Calculated properties

B$_2$Al$_2$N$_3$P [Pm, no. 6] was studied in WC (remark: doubtful), where its effective mass of electrons equals 0.45 m_0.

In$_5$Al$_2$P$_2$As$_5$ [R3m, no. 160] (-1% uniaxial strain along [0001]) was studied in MACE-MPA-0 (machine-learned potential), where its volume equals 27 Å^3/atom.

Ba2SbTaS6 [R-3] was studied in GGA-PBE (remark: doubtful), where its directionally averaged hole effective mass (harmonic mean) equals 0.223 m_0.

Fe5Co2PdNi2 [P4/mmm] (+0.75% uniaxial strain along [001]) was studied in GGA-PBE (remark: doubtful), where its strain-induced change in total energy equals 0.329 meV/atom.